Computed values

AlGa₂PSb₂ (P3m1, trigonal), (10-10) plane strained biaxially by +2%, remaining dimensions unchanged
functional: PET-OMat-S (machine-learned potential)
energy relative to the unstrained cell: 8.161 meV/atom
mean in-plane stress, positive in tension: 2.329 GPa

Ga2Se2Te (I41md), -3% biaxial strain in the (110) plane
functional: PET-MAD-S 1.6 (machine-learned potential)
energy relative to the unstrained cell: 8.219 meV/atom
mean in-plane stress, positive in tension: -1.574 GPa

Al₂NP (Cm, monoclinic), -2% axial strain in the [100] direction
functional: TM
energy relative to the unstrained cell: 3.929 meV/atom
uniaxial stress, positive in tension: -4.257 GPa

aluminum bismuth oxide AlBiO₃ (C2/m, monoclinic), (001) plane strained biaxially by +2%, remaining dimensions unchanged
functional: LDA
energy relative to the unstrained cell: 8.361 meV/atom
mean in-plane stress, positive in tension: 5.359 GPa

ordered Hf₀.₅Zr₀.₅SiO₄ (I-4, tetragonal), (001) plane strained biaxially by +2.4%, remaining dimensions unchanged
functional: PET-OMat-S (machine-learned potential)
energy relative to the unstrained cell: 20.72 meV/atom
mean in-plane stress, positive in tension: 13.12 GPa

Sn3Si7 (I-4m2), +3% uniaxial strain along [110], other dimensions held
functional: SevenNet-l3i5 (machine-learned potential)
energy relative to the unstrained cell: 6.822 meV/atom
uniaxial stress, positive in tension: 2.934 GPa

AlB₂N₃ (Cm, monoclinic), -3% axial strain in the [100] direction
functional: r2SCAN+rVV10
energy relative to the unstrained cell: 6.881 meV/atom
uniaxial stress, positive in tension: -8.253 GPa

CaTe (P63/mmc), +1% uniaxial strain along [1-100]
functional: PET-OMat-S+D3(BJ) (machine-learned potential)
energy relative to the unstrained cell: 0.513 meV/atom
uniaxial stress, positive in tension: 0.517 GPa

Ta3WCo2 (Fmm2), -0.75% biaxial strain in the (001) plane
functional: MACE-MPA-0 (machine-learned potential)
energy relative to the unstrained cell: 1.614 meV/atom
mean in-plane stress, positive in tension: -2.288 GPa

InAlSTe (Pm), -1% biaxial strain in the (001) plane
functional: GGA-PBEsol
energy relative to the unstrained cell: 0.775 meV/atom
mean in-plane stress, positive in tension: -0.489 GPa

magnesium cadmium tin sulfide MgCdSnS₃ (P3m1, trigonal), +1% isotropic strain within the (11-20) plane
functional: r2SCAN-L
energy relative to the unstrained cell: 1.260 meV/atom
mean in-plane stress, positive in tension: 1.180 GPa

Al3GaP2As2 (Amm2), +1.6% uniaxial strain along [100], other dimensions held
functional: r2SCAN+D3(BJ)
energy relative to the unstrained cell: 2.674 meV/atom
uniaxial stress, positive in tension: 2.474 GPa